Simulation summary

Mg3Sb2 [P-3m1], using the Mg3Bi2 cell parameters by GGA-PBE (remark: doubtful) → elastic stiffness constant C11 57.08 GPa, elastic stiffness constant C12 25.81 GPa, elastic stiffness constant C13 12.56 GPa, elastic stiffness constant C33 60.40 GPa, elastic stiffness constant C44 5.93 GPa
SrPI [I4mm] by MACE-MPA-0 (machine-learned potential) → elastic stiffness constant C11 68.33 GPa, elastic stiffness constant C12 32.43 GPa, elastic stiffness constant C13 -0.21 GPa, elastic stiffness constant C33 28.12 GPa, elastic stiffness constant C44 -6.05 GPa
ordered Sn0.5Si0.5C [P-6m2], using the GeSiC2 cell parameters by r²SCAN+rVV10 → elastic stiffness constant C11 607.7 GPa, elastic stiffness constant C12 450.6 GPa, elastic stiffness constant C13 32.29 GPa, elastic stiffness constant C33 37.65 GPa, elastic stiffness constant C44 -19.07 GPa
Pt7Ag [Fm-3m] by GFN1-xTB (tight binding) → elastic stiffness constant C11 193.7 GPa, elastic stiffness constant C12 182.8 GPa, elastic stiffness constant C44 -4.01 GPa
NiSnPF [P4/mmm] by CHGNet 0.3.0 (machine-learned potential) → elastic stiffness constant C11 70.14 GPa, elastic stiffness constant C12 52.51 GPa, elastic stiffness constant C13 64.02 GPa, elastic stiffness constant C33 287.6 GPa, elastic stiffness constant C44 -1.14 GPa
Ti [Im-3m] by GFN1-xTB (tight binding) (remark: doubtful: the cell is unstable against strain in DFT) → elastic stiffness constant C11 105.6 GPa, elastic stiffness constant C12 147.5 GPa, elastic stiffness constant C44 92.43 GPa
SnAu2Ni [F-43m] by MACE-MPA-0 (machine-learned potential) → elastic stiffness constant C11 114.0 GPa, elastic stiffness constant C12 126.0 GPa, elastic stiffness constant C44 21.26 GPa
NbLuN2F2 [P-4m2] by PET-MAD-S 1.6 (machine-learned potential) → elastic stiffness constant C11 277.0 GPa, elastic stiffness constant C12 180.3 GPa, elastic stiffness constant C13 59.49 GPa, elastic stiffness constant C33 218.0 GPa, elastic stiffness constant C44 -129.0 GPa